Computed values

Si, substitutional germanium dopant neighboring a substitutional zinc dopant, charge 0, spin 1, about Cs symmetry, nucleus: Si with 4 Si at 2.36 to 2.37 Å, 6.68 Å from the atom with the most spin, mean of 2 alike
functional: HSE06
remark: the ground state is unsure
net spin on the atom (in its Voronoi cell): 0.032 electrons
net s spin on the atom (in its PAW sphere): 0.002 electrons
net p spin on the atom (in its PAW sphere): 0.014 electrons
net d spin on the atom (in its PAW sphere): 0.001 electrons